Calculated properties

As substituting for Si at the tetragonal MoSi2(110)/N-terminated TiN(111) coincidence interface (most energetically favourable site, 1 impurity atom per 0.71 nm², cell matching 4:9, misorientation 0.1°, strain on TiN 0.9%/0.6%) was studied in r2SCAN meta-GGA (remark: an idealized interface, with no sites tried inside the TiN), where its nearest Si neighbor distance of the As solute equals 2.58 Å, its nearest Mo neighbor distance of the As solute equals 2.65 Å, its nearest N neighbor distance of the As solute equals 3.35 Å, its As solute charge from Bader analysis equals -0.44 e, its magnetic moment of the As solute (Hirshfeld) equals 0.00 Bohr magnetons and its V_Voronoi of the As solute equals 17.7 Å3.